Computed values

Within DFT (r2SCAN), chlorine trapped by the aluminum vacancy in RuAl (ruthenium aluminide) (Pm-3m, #221) (remark: not checked against measurements; the lone vacancy reconstructs, with one Ru atom moved from its own site to a site of Al) is found to have a log10 of the vacancy concentration per host atom required to trap 50% of the Cl at 100 °C of -56.5, a log10 of the vacancy concentration per host atom required to trap 50% of the Cl at 400 °C of -31.3 and a log10 of the vacancy concentration per host atom required to trap 50% of the Cl at 800 °C of -19.7.
Cl trapped at a vacancy of Al in PtAl2 (Fm-3m) was studied in DFT (r2SCAN) (remark: not checked against measurements; a lower, broken-up form of the interstitial isn't counted), where its log10 of the vacancy concentration per host atom required to trap 50% of the Cl at 100 °C equals -34.1, its log10 of the vacancy concentration per host atom required to trap 50% of the Cl at 400 °C equals -18.4 and its log10 of the vacancy concentration per host atom required to trap 50% of the Cl at 800 °C equals -11.1.
Within r2SCAN+rVV10 on rescaled r2SCAN geometries, chlorine trapped by the molybdenum vacancy in Mo3Al (Pm-3n, #223) (remark: not checked against measurements) is found to have a log10 of the vacancy concentration per host atom required to trap 50% of the Cl at 100 °C of -82.9, a log10 of the vacancy concentration per host atom required to trap 50% of the Cl at 400 °C of -46.5 and a log10 of the vacancy concentration per host atom required to trap 50% of the Cl at 800 °C of -29.7.
The bound vacancy–chlorine pair in W (tungsten) (Im-3m, #229) was studied in r2SCAN+rVV10 on rescaled r2SCAN geometries (remark: not checked against measurements), where its log10 of the vacancy concentration per host atom required to trap 50% of the Cl at 100 °C equals -104.5, its log10 of the vacancy concentration per host atom required to trap 50% of the Cl at 400 °C equals -58.4 and its log10 of the vacancy concentration per host atom required to trap 50% of the Cl at 800 °C equals -37.0.